Sc$_2$Ba$_2$O$_5$ (P4/mmm) by r2SCAN → bulk-to-shear modulus ratio 2.31, longitudinal sound velocity 5.93 km/s, shear sound velocity 3.11 km/s, average sound speed v$_{avg}$ 3.48 km/s, Debye characteristic temperature 413 K, minimal lattice thermal conductivity (k$_{min}$) 1.1 W/(m·K)
Ga$_2$Rh$_4$VSc (P4/mmm) by r2SCAN → wavelength at the reflectance minimum 480 nm, reflectivity at the dip wavelength 39 %
NpAgCs$_2$O$_6$ (I4/mmm) by HSE06 (remark: Its Ag is formally divalent, but has no moment here. Opposed spins weren't tried, and may lie lower and have a far wider gap, so this state and its values may be false) → calculated energy gap 1.76 eV
Ru$_2$Sm (Fd$\bar{3}$m) by r2SCAN → unscreened free-electron (Drude) plasma energy 3.94 eV, energy of the lowest plasmon mode 10.38 eV, −Re(ε)/Im(ε) at a wavelength of 633 nm 0.56, percentage of solar radiation absorbed by an opaque slab 31 %, visible light transmittance of a 10 nm film 14 %, mean interband ε″ (800–2500 nm) 65
Zn$_5$Cu$_4$Ni (P4/mmm) by r2SCAN → real part of the dielectric function at 633 nm -14, imaginary part of the dielectric function at 633 nm 5.8
Pd$_3$Rh (Pm$\bar{3}$m) by r2SCAN → plasma frequency 6.65 eV, rms electron group velocity at E$_F$ 4.30 ×10⁵ m/s, figure of merit ρ$_{0λ}$ 5.92 ×10⁻¹⁶ Ω m², charge-current spin polarization P$_j$ 2 %
Sn$_2$Rh$_2$Ca (P4/nmm) by r2SCAN → N(E$_F$) with SOC 0.48 per eV per atom
TiY$_3$K$_3$Se$_8$ (R$\bar{3}$m) by HSE06 → calculated energy gap 1.78 eV
ZnHf$_4$PN$_2$ (P$\bar{6}$m2) by r2SCAN → lightness (L*) 78, colour parameter a* 0.00, colour coordinate b* 4, C*$_{ab}$ 4
Pd$_5$MgSb (P4/mmm) by r2SCAN → electric field gradient V$_{zz}$ at Mg -0.08 ×10²¹ V/m², Mg quadrupolar asymmetry parameter η$_Q$ 0.00, Mg NQCC (absolute value) 0.400 MHz, highest Mg NQR frequency 0.120 MHz, electric field gradient V$_{zz}$ at Sb -3.76 ×10²¹ V/m², Sb quadrupolar asymmetry parameter η$_Q$ 0.00
elpasolite FeKCs$_2$F$_6$ by r2SCAN+U → elastic constant C$_{11}$ 77.6 GPa, elastic constant C$_{12}$ 21.2 GPa, elastic constant C$_{44}$ 15.7 GPa
Y2Zr2S7 (Imm2) by HSE06 → calculated energy gap 0.58 eV